Simulation summary

Calculations on BaZrTi$_2$O$_7$ in C2, no. 5 with HSE yield a mass density of 4.308 g cm⁻³, a mean nearest-neighbour distance of 1.897 Å, a cell length a of 7.516 Å, a cell parameter along the b axis of 9.119 Å, a unit cell dimension c of 4.984 Å and an angle between the a and c axes of the conventional cell of 100.1 degrees.

With PET-OMAD-S (machine-learned potential), we obtain for MgAuCl$_3$ in R-3, no. 148 a softest optical mode frequency at q = 0 (negative if unstable) of 21.28 cm⁻¹.